DFT results

- ZrPtAl (space group P6₃/mmc, #194): WC density of states within about 0.2 eV of the Fermi level 0.618 states/eV per atom
- Cd₂ZnSeTe₂ (space group I4̄m2, #119): r²SCAN volume 30.8 Å³/atom